- rhombohedral NiPdCo3 (space group R3m, #160): EAM (force field) bulk modulus B0 170 GPa
- Ta3W4 (space group I4/mmm), (001) surface, 11.3 Å film: GGA-PBEsol work function φ 4.19 eV
- moncheite (PtTe2), Sn at the Te position (SnTe), with 5.56% tin: HSE near-Fermi-level density of states (DOS, window half-width ≈ 0.4 eV) 0.241 states/eV per atom
- SrPdSb (space group I41md), (100) surface, 6.7 Å film: TASK (remark: doubtful) near-Fermi-level density of states (DOS, window half-width ≈ 0.2 eV) 0.638 states/eV per atom
- rhombohedral W3Ta2S9Se (space group R3m, #160), neutral vacancy on the W sublattice (VW) (site 2 of 3), 45-atom cell, chemical potentials of the pure elements: rVV10 E_form 4.78 eV
- monoclinic SnVHf2Se8 (space group P2/m, #10), ultrathin sheet, 1-layer: GAM (remark: not the ground state) work function φ 5.59 eV
- HfZr2Ni4Bi4 (space group Fmm2), neutral Bi vacancy (4-fold site), 33-atom cell, from the pure elements: HSE (remark: doubtful: it includes the strain energy of another functional's geometry) E_form 4.62 eV
- CdSiP2 (space group I-42d), Se substituting for Cd, 1 in 10: AM05 (remark: doubtful: it includes the strain energy of another functional's geometry) ΔE_sub 1.93 eV